chalcopyrite ZnSnN2 [I-42d], under uniaxial strain of +2% in the [001] direction, other dimensions fixed
functional: PBEsol
energy relative to the unstrained cell: 3.190 meV/atom
uniaxial stress, positive in tension: 4.108 GPa

brownmillerite Sr2In2O5 [Ima2], under uniaxial strain of +2% in the [001] direction, other dimensions fixed
functional: r2SCAN
energy relative to the unstrained cell: 3.317 meV/atom
uniaxial stress, positive in tension: 3.369 GPa

TiO2-B, [001], [010] shear strain component = +2.25%
functional: rigid-ion Morse (force field)
remark: doubtful: it relaxed to a cell whose proportions differ from the given one's by over 8%
energy relative to the unstrained cell: 1.711 meV/atom
shear stress: 1.969 GPa

BeAg2TiS4 [I-42m], uniaxial [100] strain of -3%
functional: PBEsol
energy relative to the unstrained cell: 1.860 meV/atom
uniaxial stress, positive in tension: -0.983 GPa

GdScO3 [Pnma], +1% uniaxial strain along [100]
functional: rigid-ion Morse (force field)
energy relative to the unstrained cell: 0.953 meV/atom
uniaxial stress, positive in tension: 2.392 GPa

body-centered cubic Na, -0.75% biaxial strain parallel to (111)
functional: PBEsol
remark: doubtful: the k-mesh, or the interpolation on it, may be too coarse
energy relative to the unstrained cell: 0.135 meV/atom

Sn2Si3Ge5 [R3m], [0001], [1-100] shear strain component = +1.5%
functional: LDA
energy relative to the unstrained cell: 0.698 meV/atom
shear stress: 0.648 GPa

CsRbHCl [R3m], -0.8% biaxial strain parallel to (0001)
functional: PBEsol
energy relative to the unstrained cell: 0.261 meV/atom
mean in-plane stress, positive in tension: -0.158 GPa

monoclinic As2Se3 [P2_1/c], uniaxial [001] strain of -1%
functional: r2SCAN+D3(BJ)
energy relative to the unstrained cell: 0.688 meV/atom
uniaxial stress, positive in tension: -0.816 GPa

ZrSn2S3Se3 [P3m1], uniaxial [11-20] strain of -0.75%
functional: PET-MAD-S 1.6+D3(BJ) (machine-learned potential)
energy relative to the unstrained cell: 0.478 meV/atom
uniaxial stress, positive in tension: -0.835 GPa

Ga2AlN3 [P3m1], under uniaxial strain of +3% in the [0001] direction, other dimensions fixed
functional: PBEsol
energy relative to the unstrained cell: 12.00 meV/atom
uniaxial stress, positive in tension: 11.54 GPa

w-InN, uniaxial [11-20] strain of -0.8%
functional: PET-MAD-S 1.6 (machine-learned potential)
energy relative to the unstrained cell: 0.453 meV/atom
uniaxial stress, positive in tension: -1.207 GPa

2H-SiC [P6_3mc], under uniaxial strain of +2.4% in the [1-100] direction, other dimensions fixed
functional: SevenNet-l3i5 (machine-learned potential)
energy relative to the unstrained cell: 7.279 meV/atom
uniaxial stress, positive in tension: 9.181 GPa

Mg2GeO4 [Fd-3m], under uniaxial strain of +3.6% in the [001] direction, other dimensions fixed
functional: rigid-ion Morse (force field)
energy relative to the unstrained cell: 9.739 meV/atom
uniaxial stress, positive in tension: 7.876 GPa

cristobalite-type GeO2 [P4_12_12], +3% biaxial strain parallel to (110)
functional: r2SCAN+D3(BJ)-ATM
energy relative to the unstrained cell: 3.573 meV/atom
mean in-plane stress, positive in tension: 1.310 GPa

AgCuCdSiTe4 [I-4], -1% biaxial strain parallel to (110)
functional: mBEEF
energy relative to the unstrained cell: 2.104 meV/atom
mean in-plane stress, positive in tension: -0.829 GPa

Zn4SSe2Te [Pmm2], [100], [010] shear strain component = +1.2%
functional: LDA
energy relative to the unstrained cell: 0.203 meV/atom
shear stress: 0.239 GPa

SiSSe [C2/m], -3% biaxial strain parallel to (001)
functional: vdW-DF3-opt1
remark: doubtful: it relaxed to a cell whose proportions differ from the given one's by over 8%
energy relative to the unstrained cell: 11.85 meV/atom
mean in-plane stress, positive in tension: -2.605 GPa

InS [Pnnm], +1% biaxial strain parallel to (100)
functional: r2SCAN+rVV10
energy relative to the unstrained cell: 0.939 meV/atom
mean in-plane stress, positive in tension: 0.648 GPa

InAlWO6 [P-31c], +3% biaxial strain in the (0001) plane
functional: PBEsol
energy relative to the unstrained cell: 21.73 meV/atom
mean in-plane stress, positive in tension: 10.31 GPa

RuAl2 [I4/mmm], uniaxial [110] strain of -1.5%
functional: HSEsol
energy relative to the unstrained cell: 3.483 meV/atom
uniaxial stress, positive in tension: -5.312 GPa

CdCN2 [R-3m], [11-20], [1-100] shear strain component = +3.6%
functional: LDA
energy relative to the unstrained cell: 1.605 meV/atom
shear stress: 1.142 GPa

FeSeS [Pmn2_1], [010], [001] shear strain component = +1.5%
functional: vdW-DF-C09
energy relative to the unstrained cell: 1.427 meV/atom
shear stress: 2.108 GPa

In4As2PSb [I-4], +2% (001) biaxial strain, out-of-plane dimension fixed
functional: PET-MAD-S 1.6 (machine-learned potential)
energy relative to the unstrained cell: 8.304 meV/atom
mean in-plane stress, positive in tension: 2.194 GPa